Calculated properties

At the DFT-r2SCAN level, Hf4C2SbAs in P-6m2 shows a ΔHf of -1.00 eV/atom.
According to DFT-PBEsol, the (11-20) surface plane of PtZnLa2O6 in R-3 (5.7 Å thick layer) has an electron affinity (EA) of 5.15 eV.
According to rVV10, a rubidium substitutional on cesium (Rb_Cs) in PdKCsH4 in I-4m2 (1 out of 4) has an energy of substitution of -0.10 eV.
At the PET-OMAD-S (machine-learned potential) level, a neutral titanium-site vacancy (V_Ti) (site 1 of 5) in In3PtTi12 in P4/mmm (32-atom supercell, elemental reference states) shows an E_f of 0.98 eV.
According to DFT-HSE06, a (10-10) film of RuB (about 12 Å thick) has a calculated band gap of 0.00 eV.
According to DFT-PBEsol, an arsenic substitutional on oxygen (As_O) (site 2 of 3) in Ca3TeO6 in P21/c (1 out of 24) has an energy of substitution of 6.84 eV.
According to DFT-HSE06, the (010) surface plane of Pb2Cs2STe2 in C2/m (13.1 Å thick layer) has an avg. NN distance rNN of 2.995 angstrom, a separation of the film's two opposite outermost atomic planes of 11.03 angstrom and a minimum nearest-neighbour distance of 2.601 angstrom.
According to DFT-r2SCAN, CuCa2Ge2 in C2/m has a near-Fermi-level density of states (DOS, window half-width ≈ 0.4 eV) of 0.319 states/eV per atom.